Within r2SCAN+rVV10, LiKS (P4/nmm, tetragonal) is found to have a mean atomic volume of 21.2 Å³/atom.
aluminum oxide chloride (Pca2_1, orthorhombic) was studied in r2SCAN+D4, where its density equals 2.34 g cm⁻³ and its energy above the lowest-energy combination of other phases equals 33 meV per atom. Measurements on AlOCl (Pmmn) find a density of 2.6 g/cm³ (powder, X-ray density, X-ray diffraction).
Within r2SCAN+rVV10, SnNa2Se3 (P2_1/c, monoclinic) is found to have a mean atomic volume of 27.3 Å³/atom.
Hg2CsI5 (R3, rhombohedral) (element: Cs) was studied in a learned potential, harmonic, on a structure that the potential relaxed and DFT didn't, where its lowest Γ-point optical phonon frequency from a machine-learned potential (negative if imaginary) equals 16 1/cm, its ω_max(Γ) (MLIP, no LO-TO splitting) equals 166 1/cm, its MLIP-predicted frequency of the softest cell-doubling mode (negative for an unstable mode) equals 10 1/cm, its most negative phonon frequency (MLIP, 0 if no imaginary modes) equals 0 1/cm, its MLIP maximum phonon frequency equals 173 1/cm and its first moment of the normalised phonon DOS from a machine-learned potential equals 64 1/cm.